Calculated properties

According to r2SCAN, Ba$_4$Ni [Pm-3m, no. 221] has a lattice constant a of 6.332 Å, a mass per unit volume of 3.977 g/cm³ and a ⟨d$_{NN}$⟩ of 3.428 Å.

At the vdW-DF2 level, CSe2 [Pbcn] shows a m$_h$* (harmonic average over directions) of 0.914 m_0.

At the PBEsol level, FeCoNi$_6$ [Cmcm, no. 63] shows a lattice constant a of 4.918 Å, a lattice constant b of 13.91 Å, a c-axis length of 4.916 Å, a mass per unit volume of 9.224 g/cm³, a ⟨d$_{NN}$⟩ of 2.440 Å and a minimum first-shell coordination distance d$_{min}$ of Ni of 2.432 Å.

At the GFN1-xTB (tight binding) level, MoW3S7Te [P3m1] (remark: doubtful: it relaxed to a cell whose proportions differ from the given one's by over 8%) shows a V/N of 17.4 A^3/atom.

At the PET-OMat-S (machine-learned potential) level, Pb10SSeTe8 [C2/m] shows a frequency of the lowest Γ-point optical mode (negative values denote imaginary frequencies) of -66.43 cm-1.

According to PBEsol, chalcopyrite AgAlS$_2$ (+2% equibiaxial strain in (100)) has a strain energy per atom of 3.241 meV/atom and an average of the two in-plane principal stresses (tension taken as positive) of 1.310 GPa.

According to HSE06, Fe7Co2Al3 [Cm] (remark: doubtful: it includes the strain energy of another functional's geometry) has an energy relative to the Immm ordering with 67% unlike pairs of -22.86 meV/atom.

According to r2SCAN, Cs$_2$LiAlH$_6$ [Fm-3m, no. 225] (fixed Rb$_2$LiAlH$_6$ cell) has a photon energy at which the absorption coefficient reaches 10 μm⁻¹ of 5.033 eV, a 589 nm reflectivity of 11.96 %, a 589 nm refractive index of 2.057, an extinction coefficient k at 589 nm of 0.000, a 193 nm refractive index of 2.815 and an extinction coefficient k at 193 nm of 1.544.

Experimentally, unstrained Ta2O5 (phase not stated) has a band gap of 4.0 eV. According to HSE06, B-Ta$_2$O$_5$ (+1.5% equibiaxial strain in (001)) has a theoretical band gap E$_g$ of 4.55 eV.

At the r2SCAN+rVV10 level, SrIr$_3$In$_2$ [P6/mmm, no. 191] shows an electronic density of states near the Fermi level (within about 0.2 eV) of 0.565 states/eV per atom.

At the PBEsol level, an isolated sheet of SnGeS$_3$ (biaxial strain ε$_∥$ = +1%) shows a strain energy per atom of 0.524 meV/atom and an average in-plane stress (tensile positive) of 0.346 N/m.

At the AM05 level, VW3 [Immm] (remark: doubtful: it includes the strain energy of another functional's geometry) shows a ΔH$_f$ of -0.08 eV/atom.

At the SevenNet-l3i5+D3(BJ) (machine-learned potential) level, C20H10Cl8O4 [P-1] shows a bulk elastic modulus of 10 GPa.

According to r2SCAN+D3(BJ), W$_3$MoSe$_6$Te$_2$ [Pmm2, no. 25] has a V/N of 21.8 A^3/atom.

At the HSE06 level, SrCaNi$_4$F$_{12}$ [C2/m, no. 12] (+2% equibiaxial strain in (001)) shows a theoretical band gap E$_g$ of 6.29 eV.

At the WC level, Pd$_6$Ag$_2$B [Fm-3m, no. 225] shows a V/N of 14.5 A^3/atom.